First-principles data

AsGdS (space group Pnma) by DFT-r2SCAN -> S 3p electron count per atom (filled states) 4.7, centre of gravity of the occupied S 3p states with respect to the Fermi energy -3.24 eV
Ni₆PSn₂ (space group P6̄2m) by DFT-r2SCAN -> mean Bader basin volume V_Bader of Ni 11.8 Å^3, mean Bader basin volume V_Bader of Sn 17.4 Å^3, mean Bader basin volume V_Bader of P 11.9 Å^3
AgP₃Se₆ (space group C2) by r2SCAN+rVV10 shifted to the HSE06 gap -> RI at 589 nm (close to the ab-plane normal) 3.49, refractive index along the b axis at 589 nm 4.42, index of refraction at 589 nm along a principal axis tilted 3° from a 4.72
CdCl₂H₂O₂Sr (space group P3m1) by r2SCAN+rVV10 shifted to the HSE06 gap -> direct-transition absorption onset at α = 1 × 10⁴ cm⁻¹ 5.01 eV, theoretical excess of the optical onset over the energy gap 0.27 eV, direct-transition absorption onset at α = 10 × 10⁴ cm⁻¹ 5.57 eV, α_dir(589 nm) 0.00 per μm, ideal solar cell efficiency for a 0.5 μm thick absorber with direct absorption only 0.0 %
InSn₂Y₅ (space group I4/mcm) by DFT-r2SCAN -> electric field gradient (EFG) Vzz at indium nuclei -0.79 ×10²¹ V/m², (Vxx − Vyy)/Vzz at the In site 0.00, abs(CQ) for In 14.8 MHz, frequency of the uppermost In NQR line 2.47 MHz, electric field gradient (EFG) Vzz at tin nuclei 9.43 ×10²¹ V/m², (Vxx − Vyy)/Vzz at the Sn site 0.69
As₃La₈NS₃ (space group R3̄m) by r2SCAN+rVV10 -> intraband plasma frequency 2.07 eV, rms Fermi velocity ⟨v_F²⟩^(1/2) 3.13 ×10⁵ m/s, resistivity–mean free path product (ρλ) 40.2 ×10⁻¹⁶ Ω m², smallest principal plasma frequency 2.03 eV, ħω_p (max) 2.08 eV, figure of merit ρλ along the optimal transport axis 39.6 ×10⁻¹⁶ Ω m²
Ag₃F₈Li₃Zn (space group R3̄m) by DFT-r2SCAN -> energy above the convex hull 33 meV per atom, E_coh 3.68 eV atom⁻¹, mass per unit volume 5.30 g/cc
GaO₆PrTe (space group P3̄1c) by DFT-HSE06 (remark: 4f levels left out) -> theoretical electronic band gap 5.24 eV
Ca2MgAl (space group Fm-3m) by DFT-r2SCAN -> modulus of rigidity (G) 23.1 GPa, E-modulus 56.5 GPa, Poisson's ratio σ 0.22, mass per unit volume 1.96 g/cc, bulk modulus of elasticity 33.8 GPa, universal anisotropy index A^U 3.0
F₆HfLiRb (space group P3̄1c) by DFT-r2SCAN -> energy above the convex hull 29 meV per atom, E_coh 5.23 eV atom⁻¹, mass per unit volume 4.17 g/cc, spin-orbit-corrected formation energy per atom -3.677 eV atom⁻¹
PtRhScTi (space group F4̄3m) by DFT-r2SCAN -> colour parameter L* 65, a* 14, b* 2, CIE 1976 a,b chroma 14
AsCa (space group P6₃/mmc) by r2SCAN+rVV10 -> wavelength of the reflectance dip 570 nm, reflectivity at the dip wavelength 31 %